DFT results

Ca3AsBiO7 (I4mm), on the lattice of Ca3AsTaO7 by PBE+D3(BJ) → mean distance to the nearest neighbour 2.067 Å, mean distance from the Bi site to its 6 nearest neighbours 2.105 Å